r²SCAN predicts that an In atom (with a share of the trapped electrons; neighbours O at 2.04, 2.10, 2.29 and 2.37 Å; nearest metal Ga at 2.59 Å; 1.54 Å from the defect) at an O vacancy (charge 0; the missing O was bonded to 3 In and 1 Ga; nearest metals In at 1.5 Å, Ga at 1.8 Å, In at 2.6 Å, In at 2.7 Å and Ga at 3.2 Å) in amorphous InGaZnO4 of low density (5.53 g/cm³) (remark: a learned potential made the glass; includes a lasting rearrangement of the glass) has a gain of s electrons in the atom's sphere (relative to the same atom without the defect) of 0.10.